{"compound": "Ta2Ti5", "space_group": "I4/mmm, No. 139", "method": "HSE", "E_form [eV atom⁻¹]": 0.2}
{"compound": "BaSrLaNbO6", "space_group": "Cm", "method": "GAM", "remark": "doubtful: it includes the strain energy of another functional's geometry", "E_form [eV atom⁻¹]": -2.6}
{"compound": "Zn4SeS3Br4", "space_group": "P1, No. 1", "method": "WC", "remark": "doubtful: it includes the strain energy of another functional's geometry", "E_form [eV atom⁻¹]": -0.6}
{"compound": "SnCo3Ge2", "space_group": "P6/mmm, No. 191", "method": "LDA", "E_form [eV atom⁻¹]": -0.4}
{"compound": "Ti2AgNiAl2", "space_group": "P-6m2, No. 187", "method": "GGA-PBEsol", "E_form [eV atom⁻¹]": -0.3}
{"compound": "GaSnO2", "space_group": "R-3m", "method": "rSCAN", "remark": "doubtful: it includes the strain energy of another functional's geometry", "E_form [eV atom⁻¹]": -1.5}
{"compound": "SnHgS2", "space_group": "R-3m, No. 166", "method": "HSE", "remark": "doubtful: it relaxed to a cell whose proportions differ from the given one's by over 8%", "E_form [eV atom⁻¹]": -0.3}
{"compound": "GaIn3As2PSb", "space_group": "Pm", "method": "HSE", "E_form [eV atom⁻¹]": -0.3}
{"compound": "Hg6S2TeSe3", "space_group": "P1, No. 1", "method": "PET-MAD-S 1.6 (machine-learned potential)", "E_form [eV atom⁻¹]": -0.2}
{"compound": "VTiMo2Te8", "space_group": "Pmm2, No. 25", "method": "rVV10", "E_form [eV atom⁻¹]": -0.2}
{"compound": "NaBeAs", "space_group": "P4/nmm, No. 129", "method": "r²SCAN", "E_form [eV atom⁻¹]": -0.5}
{"compound": "HfAg2", "space_group": "P6/mmm", "method": "N12", "E_form [eV atom⁻¹]": 0.0}
{"compound": "BaSr3Bi2O", "space_group": "Immm, No. 71", "method": "GGA-PBEsol", "E_form [eV atom⁻¹]": -1.5}
{"compound": "ordered Ba0.75Ca0.25", "space_group": "Fm-3m, No. 225", "method": "rMS-RPBEl", "E_form [eV atom⁻¹]": 0.0}
{"compound": "Heusler LuCu2In", "space_group": "Fm-3m", "method": "GGA-PBEsol", "E_form [eV atom⁻¹]": -0.3}
{"compound": "Hf2Zr2O", "space_group": "P-3m1, No. 164", "method": "r2SCAN+D3(BJ)", "E_form [eV atom⁻¹]": -1.1}
{"compound": "Hf4IrAu", "space_group": "P4/mmm, No. 123", "method": "GGA-PBEsol", "E_form [eV atom⁻¹]": -0.5}
{"compound": "GaAl2BN4", "space_group": "R3m", "method": "optB86b-vdW", "remark": "doubtful: it includes the strain energy of another functional's geometry", "E_form [eV atom⁻¹]": -1.0}
{"compound": "BaSr2CaO4", "space_group": "Cmmm, No. 65", "method": "r²SCAN", "E_form [eV atom⁻¹]": -2.9}
{"compound": "CsNaCrCl6", "space_group": "P312", "method": "r2SCAN+rVV10", "E_form [eV atom⁻¹]": -1.6}
{"compound": "CaMg3AsSe2Cl", "space_group": "Immm, No. 71", "method": "GGA-PBEsol", "E_form [eV atom⁻¹]": -1.3}
{"compound": "In2Ga3As4P", "space_group": "Cm", "method": "optB86b-vdW", "remark": "doubtful: it includes the strain energy of another functional's geometry", "E_form [eV atom⁻¹]": -0.3}
{"compound": "Sc4BiAs2Te", "space_group": "Cmmm, No. 65", "method": "PET-MAD-S 1.6 (machine-learned potential)", "E_form [eV atom⁻¹]": -1.3}
{"compound": "CaCu3", "space_group": "R-3m, No. 166", "method": "HSE", "E_form [eV atom⁻¹]": -0.1}
{"compound": "Sn2Te3", "space_group": "P-3m1, No. 164", "method": "mBEEF", "remark": "doubtful: it includes the strain energy of another functional's geometry", "E_form [eV atom⁻¹]": -0.1}
{"compound": "MgNa2SnS4", "space_group": "I-4, No. 82", "method": "HSE", "E_form [eV atom⁻¹]": -1.1}
{"compound": "MgCuAl", "space_group": "P-62m", "method": "GGA-PBEsol", "E_form [eV atom⁻¹]": -0.1}
{"compound": "Li3Ag3Sb2O8", "space_group": "R3", "method": "WC", "remark": "doubtful: it includes the strain energy of another functional's geometry", "E_form [eV atom⁻¹]": -1.1}
{"compound": "Rb3TlSi2Se6", "space_group": "P1, No. 1", "method": "GGA-PBEsol", "E_form [eV atom⁻¹]": -0.8}
{"compound": "Zn3In3AsP2Te3", "space_group": "Cm, No. 8", "method": "MACE-MPA-0+D3(BJ) (machine-learned potential)", "E_form [eV atom⁻¹]": -0.3}
{"compound": "PtAg2In", "space_group": "I-4m2, No. 119", "method": "SevenNet-0 (machine-learned potential)", "remark": "doubtful: it relaxed to a cell whose proportions differ from the given one's by over 8%", "E_form [eV atom⁻¹]": -0.2}
{"compound": "YAgPb2S4", "space_group": "P2/m, No. 10", "method": "r²SCAN", "E_form [eV atom⁻¹]": -1.1}